Computed values

| Formula | Case | Method | Remark | +2/+1 ionization level above the VBM of bixbyite In$_{2}$O$_{3}$ [eV] |
|---|---|---|---|---|
| near-interfacial O_i defect in a heterostructure of a-Al$_{2}$O$_{3}$ on bixbyite In$_{2}$O$_{3}$(001) | 2.7 Å into the amorphous Al2O3 from interface 2, bonded to 1 Al + 1 In + 1 O at charge +2, bonded to 3 Al at charge -2 | HISS | one site in one model; a metastable level in HSE06; not converged with the cell's size; its depth differs with its charge; the same calculation in HSE06 missed its lab check | 1.96 |